DFT results

[HSE06] interstitial H in amorphous Sn-Zn-O with an Sn/Zn atomic ratio of 1/1, Fermi level at the conduction band minimum, against ½H2 (remark: a learned potential made the glass; not checked against measurements): standard deviation over samples of the lowest formation energy among all sites, charge +1 = 0.10 eV, σ(E_f) across samples (lowest-energy site, q = -1, only the hydride for q = -1) = 0.17 eV